Computed values

crystal; symmetry; case; functional; result
NbW; #65; -; PBE; "density 13.60 g/cm³; mean distance to the nearest neighbour 2.795 Å; lattice constant a 3.235 Å; lattice constant b 4.559 Å; lattice constant c 4.582 Å; mean distance from the Nb site to its 8 nearest neighbours 2.800 Å"
Al3CoTaTi; #38; +0.75% biaxial strain in the (010) plane; r2SCAN; "lattice constant a 3.977 Å; lattice constant b 3.655 Å; lattice constant c 12.23 Å; density 6.886 g/cm³; mean distance to the nearest neighbour 2.634 Å; shortest distance from Ta to its first shell of neighbours 2.723 Å"